Computed values

α-cristobalite SiO<sub>2</sub>(101) surface with 4.9 single silanol groups/nm², reaction Zr-O-H* + InMe3 → Zr-O-InMe2* + CH4 (next cycle's ligand exchange; following O-H* + ZrCl4 → O-ZrCl3* + HCl and then O-ZrCl3* + H2O → O-ZrCl2(OH)* + HCl and then O-ZrCl2(OH)* + H2O → O-ZrCl(OH)2* + HCl and then O-ZrCl(OH)2* + H2O → O-Zr(OH)3* + HCl; the grafted Zr is bonded to one O and one OH of the surface), simulation cell of area 1.63 nm² by r2SCAN+rVV10 (remark: other bonds change too) → calculated HOMO–LUMO gap of the thin slab after reaction (including surface states, any gaseous by-product removed) 5.06 eV
hydrogen-passivated Si(100)-2×1 surface with one hydrogen atom on each dimer atom, etch step (*Si)2(*SiH)SiH + HCl(g) → (*Si)(*SiH)SiHCl + *SiH (HCl breaking the Si-Si back bond; doped with P; P in place of a subsurface Si, two bonds from the site), in-plane cell area of 1.18 nm² by HSE06-D3(BJ)//r2SCAN+rVV10 (remark: a state is metallic, and so sensitive to the k-mesh; its electronic state is in doubt; its k-points omit Γ, so the gap may be too wide) → calculated gap between the highest occupied and lowest unoccupied levels of the thin slab before reaction, including surface states 0.00 eV
Ge(110) surface with each topmost Ge atom bonded to one H atom, etch step (*Ge)(*GeH)2Ge(NH2) + HCl(g) → (*Ge)(*GeH)GeCl(NH2) + *GeH2 (HCl breaking the Ge-Ge chain bond), in-plane cell area of 1.36 nm² by HSE06-D3(BJ)//r2SCAN+rVV10 (remark: its k-points omit Γ, so the gap may be too wide) → calculated gap between the highest occupied and lowest unoccupied levels of the thin slab before reaction, including surface states 2.47 eV, highest occupied level of the slab relative to the vacuum level before reaction -5.24 eV, lowest unoccupied level of the slab relative to the vacuum level before reaction -2.77 eV, calculated E<sub>g</sub> of the thin slab at the TS, surface states included 2.20 eV, calculated E<sub>g</sub> of the thin slab with adsorbed products, surface states included 2.29 eV
H-covered Si<sub>0.5</sub>Ge<sub>0.5</sub>(100) surface (2×1, 1 H on each dimer atom), etch step (*GeH)(*Si)2Si(OH) + H2O(g) + H2O(g) → (*Si)2Si(OH)2 + *GeH2 + H2O(g) (H2O breaking the Si-Ge dimer bond, with a second H2O as the proton's relay), silicon atom with starting bonds of 1.66 Å to oxygen, 2.35 and 2.36 Å to silicon and 2.47 Å to germanium, losing the 2.47 Å bond, 1.22 nm² simulation cell by r2SCAN+rVV10 (remark: its k-points omit Γ, so the gap may be too wide; one random arrangement of the alloy; the saddle may be that of another motion) → calculated E<sub>g</sub> of the thin slab at the TS, surface states included 1.62 eV
AlN(10-10), with one NH2 on each top Al and one H on each top N, reaction N-H* + N-Al(NH2)2* → (N)2Al(NH2)* + NH3 (condensation; following N-H* + AlMe3 → N-AlMe2* + CH4 and then N-AlMe2* + NH3 → N-AlMe(NH2)* + CH4 and then N-AlMe(NH2)* + NH3 → N-Al(NH2)2* + CH4; the grafted Al is bonded to one N and one NH2 of the surface), 0.93 nm² cell by HSE06-D3(BJ)//r2SCAN+rVV10 → calculated gap between the highest occupied and lowest unoccupied levels of the unreacted thin slab (surface states included) 4.83 eV, highest occupied level of the slab relative to the vacuum level before the reaction -5.73 eV, slab LUMO energy relative to vacuum before the reaction step -0.90 eV, calculated thin-slab E<sub>g</sub> at the TS including surface states 4.64 eV